Compound & Symmetry & Method & Formation energy [eV per atom] \\
\hline
WCrNi6 & Pmm2 & GGA-PBEsol & -0.1 \\
Ba2SrFeO6 & Fm-3m & MS-PBEl & -2.0 \\